Compound, Space group, System, Theory, Remark, Result
AlH3F adsorbed on Al/Ru-terminated RuAl(110), -, -, rev-vdW-DF2, -, net Bader charge on the adsorbate -0.21 e; work function change on adsorption (one adsorbate per 1.01 nm²) 0.34 eV; highest harmonic wavenumber of the adsorbate 1901 cm-1
single Cd atom on free-standing ML 1T-HfSe2 with a top-bottom Se vacancy pair at the shortest possible separation, -, -, r2SCAN+rVV10, this method missed its lab check; the empty opening is metastable, "binding energy (at its deepest site, against the free atom, positive if bound) 1.26 eV; energy relative to the free atom (at the transition state for passing through) -0.02 eV; energy relative to bulk Cd (at its deepest site) 0.07 eV; energy relative to bulk Cd (at the transition state for passing through) 1.31 eV; energy relative to an adatom on the pristine sheet (at its deepest site) -1.00 eV; energy relative to an adatom on the pristine sheet (at the transition state for passing through) 0.23 eV"
H-elimination step cyclo[C(CH2)CCCHCH(O)]* → cyclo[C(CH)CCCHCH(O)]* + H* on an Ir(100) slab, -, -, optB88-vdW//rev-vdW-DF2, the same calculation in rev-vdW-DF2 missed its lab check, activation barrier from the adsorbed reactant 0.96 eV
isolated slab with 6 metal-atom layers built from bulk P21/c HfO2 in the (111) orientation, -, "adsorbate-free, 2 La substituted for Hf and 1 O removed per 49 Å² cell, La at the film center", one-shot HSE06 on r2SCAN+rVV10 orbitals and geometries, not checked against measurements, solution energy (taking up hexagonal La2O3 and giving off monoclinic HfO2) 0.877 eV per La
elemental ruthenium, No. 194, "cleavage through a sheet of Cu on Ru sites in the (0001) plane, 5.26 Cu atoms/nm² (1 per 3 primitive surface cells), charge-neutral supercell, cleaved between atomic layers 2.13 Å apart", r2SCAN+rVV10 on r2SCAN geometries, not checked against measurements, "change in the rigid work of separation per Cu atom (from the pure crystal's) -0.98 eV; peak traction (in rigid separation, estimated at r2SCAN's peak opening) 37.9 GPa; relative change in the peak traction (from the pure crystal's, estimated at r2SCAN's peak opening) -9.9 %"
"O-exchanged, initially bare NbN(100) (2.6 N nm⁻² replaced)", -, cell area 0.78 nm², r2SCAN+rVV10, "a rebuilt layer, which a real surface needn't reach; from a provisional projection", mean O-Nb ICOHP (added O bonded to 1 Nb) -11.88 eV; mean O-Nb bond order ICOBI (added O bonded to 1 Nb) 1.97
bare W(110), -, "band of the Mo-O stretch of O bonded to Mo and two W (mixed with the symmetric W-O stretch of O bonded to Mo and two W; one mode per cell) at the reacting site before the step MoO2Cl* → MoO2* + Cl* (earlier: MoO2Cl2 dissociates at its bond to Cl), 1.1 nm² cell", rev-vdW-DF2, "not checked against measurements; other bonds also changed, which the equation doesn't show", "infrared intensity (per cell, field normal to the surface) 0.0 km/mol"
Ga3≡N• dangling bond near the SiO2/polar GaN interfaces, -, "0.8 Å into the GaN from interface 2, the N face, (000-1), of GaN against SiO2, total charge 0, reaction: N-H + H′2 → N-H′ + HH′", HSE06 + transition-state theory with a kT/h prefactor, one path at one site in one model; not checked against measurements, log10 of the zero-point-corrected forward rate per second (at 125 °C) -15.3; log10 of the zero-point-corrected forward rate per second (at 400 °C) -3.6; log10 of the zero-point-corrected reverse rate per second (at 125 °C) -15.3; log10 of the zero-point-corrected reverse rate per second (at 400 °C) -3.5
the reaction AlH(CH3)Cl* → AlHCl* + CH3* on Al-terminated Ni2Al3(10-11), -, -, rev-vdW-DF2, this method puts whole depositions too far uphill, reaction energy (each species adsorbed separately) 0.11 eV
amorphous phase of Ta3N5, -, "reaction Ta-N + H2 → Ta-H + H-N of one molecule with one Ta-N bond, attack at the Ta of one TaN6 unit, on a typical 2.15 Å bond whose leaving N is shared by 4 Ta at 77°, 103° and 163° to it", transition-state theory on r2SCAN+rVV10, not checked against measurements; a learned potential made the glass; other bonds change too; the attacked bond doesn't fully break; no tunnelling or back reaction, "log10 of the prefactor in s⁻¹ (including the zero-point term, 25 °C) 13.6; log10 of the prefactor in s⁻¹ (including the zero-point term, 400 °C) 13.2; log10 of the prefactor in s⁻¹ (including the zero-point term, 900 °C) 13.0"
reaction Rh(EtCp)(cod)* + O* → Rh(cod)* + cyclo[C(CH2CH3)(O)CHCHCHCH]* on Rh(111) precovered with 7.6 O per nm², -, "1.57 nm² cell, cod: 1,5-cyclooctadiene", harmonic transition-state theory on RPBE//rev-vdW-DF2, "includes a transfer of charge that depends on the cell, and is probably overstated; the layer has a lower arrangement that the search missed; the barrier may be too high, as the path starts above the reactants' lowest state; the layer rearranges into a higher form than its reference, and a lower one may exist; the search may have missed a lower arrangement of the layer; the barrier may be too low, as DFT didn't follow the whole path; a lower path may have been missed; DFT didn't follow the whole path; may be too fast, as any rise to the separated fragments isn't counted", "log10 of the forward rate constant in s⁻¹ (200 °C, per site at unit coverages) -11.5; log10 of the forward rate constant in s⁻¹ (300 °C, per site at unit coverages) -7.3; log10 of the forward rate constant in s⁻¹ (400 °C, per site at unit coverages) -4.3"
otherwise H-covered Ge(001)-2×1, -, "reaction BCl2* + H* → BCl* + HCl(g) (elimination from an adsorbed fragment; the group's Cl leaves with the other site's H, and its B atom bonds to that site) at neighbouring atoms of two dimers in one row (Ge-BCl2 and Ge-H), 2.56 nm² cell", HSE06-D3(BJ)//r2SCAN+rVV10, not checked against measurements; a higher saddle may lie on the way, activation barrier 2.73 eV; reverse barrier (from the adsorbed products) 0.67 eV
gaseous Cr(acac), -, name: (acetylacetonato)chromium, G0W0@ωB97X-D3(BJ)//ωB97X-D3(BJ), not checked against measurements, "binding energy of occupied level 7 (counted from the highest, with levels of like energy grouped) 10.3 eV; binding energy of occupied level 8 (counted from the highest, with levels of like energy grouped) 10.7 eV; binding energy of occupied level 9 (counted from the highest, with levels of like energy grouped) 12.2 eV; binding energy of occupied level 10 (counted from the highest, with levels of like energy grouped) 12.8 eV; binding energy of occupied level 11 (counted from the highest, with levels of like energy grouped) 13.5 eV; binding energy of occupied level 12 (counted from the highest, with levels of like energy grouped) 13.5 eV"
layered hexagonal (held flat) Al0.75Sc0.25N with Zr on 6.25% of the cation sites and compensating vacancies on 2.08% of the cation sites, -, "clamped to the wurtzite phase's (0001) plane at -2% biaxial strain, one quasi-random Al32Sc12Zr3N48 cell", r2SCAN+rVV10, not checked against measurements, lattice constant a 3.210 Å; lattice constant c 4.625 Å
"Mo(110) + 0.5 ML O (3-fold hollow, 2×1)", -, "one impact of a neutral 25 eV Xe atom, θ_i = 0°, aimed at a spot 0.1 Å from the highest-lying Mo atom, trajectory line 1.77 Å from O lying 1.1 Å above the top and 1.78 Å from O lying 1.1 Å above the top, T = 0 K, depth counted down from the host's highest atom, negative above it", r2SCAN molecular dynamics, "one trajectory, not a mean", distance from the projectile to its nearest atom (at 1.3 fs) 3.90 Å; distance from the projectile to its nearest atom (at 11.6 fs) 3.36 Å; distance from the projectile to its nearest atom (at 22.3 fs) 2.84 Å; distance from the projectile to its nearest atom (at 33.3 fs) 2.45 Å; distance from the projectile to its nearest atom (at 45.2 fs) 2.07 Å; distance from the projectile to its nearest atom (at 51 fs) 1.93 Å
otherwise clean AlAs(110) surface, -, "reaction AsH3(g) + Cl* → AsH2* + HCl(g) (exchange with a surface group; the molecule's H atom bonds to the surface group's Cl atom, and the rest of the molecule stays on the surface) at a surface Al atom, hydrogen attached to an adjacent arsenic atom, in-plane cell area 1.36 nm²", transition-state theory on RPBE//r2SCAN+rVV10, not checked against measurements; the barrier may be largely the molecule's release from another site; the products lie above the transition state; the saddle may be that of another motion, "log10 of the rate of crossing the barrier in s⁻¹ (from the gas at 1 Torr, per free site, 400 °C) -7.8; log10 of the rate of crossing the barrier in s⁻¹ (from the gas at 1 Torr, per free site, 550 °C) -5.8; log10 of the rate of crossing the barrier in s⁻¹ (from the gas at 1 Torr, per free site, 700 °C) -4.5; log10 of the rate constant of crossing the barrier in s⁻¹ (from the adsorbed state, 400 °C) 0.4; log10 of the rate constant of crossing the barrier in s⁻¹ (from the adsorbed state, 550 °C) 2.7; log10 of the rate constant of crossing the barrier in s⁻¹ (from the adsorbed state, 700 °C) 4.2"
gallium monoarsenide, -, "complex formed by antisite gallium on the arsenic sublattice and an arsenic monovacancy (Ga_As–V_As), charge +2, spin 1/2, about Cs symmetry, nucleus: Ga with 1 Ga at 2.45 Å and 3 As at 2.47 to 2.50 Å, 2.45 Å from the atom with the most spin", r2SCAN on HSE06 geometries, probably depends on the cell's size; the isotropic part lacks core polarization; in a test radical the isotropic part was over 25% off the all-electron value, isotropic ⁶⁹Ga hyperfine coupling a -28.9 MHz; axial ⁶⁹Ga hyperfine coupling b (A∥ = a + 2b) 0.39 MHz
amorphous In-Ga-Zn-O (In:Ga:Zn = 10:1:1), -, "In atom (bonded to 6 O; 3.65 Å from the defect) at an O vacancy with one H 3.3 Å away (charge -1; as H on metal; the missing O was bonded to 2 Ga and 1 Zn; the metals nearest to the vacant site are Ga at 1.6 Å, In at 2.0 Å, Ga at 2.2 Å, Zn at 3.3 Å and In at 3.7 Å)", DFT (r2SCAN), "not checked against measurements; a learned potential made the glass; it may ionize in a larger cell; metals trap two of the electrons, and in HSE06 such forms are almost never as stable as charge +1; includes a lasting rearrangement of the glass; without the cell's charged background, about 0.2 eV higher per unit of positive charge; with the core hole its sign may differ", initial-state In 1s binding-energy shift (relative to its element's mean in the defect-free film) -0.02 eV; initial-state In 1s binding-energy shift (relative to the same atom without the defect) 0.10 eV
reaction Cu(hfac)* → Cu(CF3C(O)CC(CF3)O)* + H* on Al/Cu-terminated θ-CuAl2(101), -, hfac: hexafluoroacetylacetonate, r2SCAN+rVV10//rev-vdW-DF2, "the same calculation in rev-vdW-DF2 missed its lab check; the barrier may be too low, as DFT didn't follow the whole path", activation barrier from the adsorbed reactant 1.91 eV
Co(CO)3(NO) on Si-terminated CoSi2(111) with 8.1 H atoms per nm² preadsorbed, -, A = 1.12 nm², rev-vdW-DF2, the layer rearranges into a lower form than its reference, longest Co-C bond length within the adsorbate 1.80 Å; C-O bond length within the adsorbate 1.15 Å; Co-N bond length within the adsorbate 1.65 Å; N-O bond length within the adsorbate 1.16 Å
amorphous In-Ga-Zn-O (In:Ga:Zn = 2:1:2), -, "O atom (bonded to 3 In and 1 Zn; 2.74 Å from the defect) at an O vacancy (charge +2; the missing O was bonded to 1 In and 3 Zn; nearest metals Zn at 1.9 Å, Zn at 2.4 Å, Zn at 2.4 Å, In at 2.6 Å and Zn at 3.1 Å)", HSE06 on r2SCAN geometries, such values missed their lab check; a learned potential made the glass, quadrupole coupling C_Q of ¹⁷O -2.93 MHz
"initially bare amorphous HfO2, then modified (O replaced by 2 Cl: 5.0 per nm²)", -, "recoil ejection of HfCl3 from the surface, kick along the outward normal to the group HfCl3 as a whole, which has 1 Hf-O and 2 Hf-Cl bonds to the surface and whose Hf lies 1.94 Å below the highest atom, 1.19 nm² cell at 0 K", DFT (r2SCAN), a learned potential made the glass, mean Bader charge of the O bonded to it (before the kick) -1.34 e
polar orthorhombic (Pca21) ZrO2 with Zn on 3.12% of the cation sites and compensating vacancies on 1.56% of the O sites, -, "(111)-oriented film at 0% biaxial strain, single Zr31ZnO63 special quasirandom structure, lowest unconstrained polarization-switching path found for 32 formula units", DFT (r2SCAN), not checked against measurements, switching barrier 25.0 meV per formula unit
cubic Sc2O3, Ia-3, interstitial Ti, r2SCAN with HSE06 band edges, a lower state may be missing; an unsure finite-size correction; such peaks were too low in GaN, emission peak if radiative (hole capture at charge +2) 1.88 eV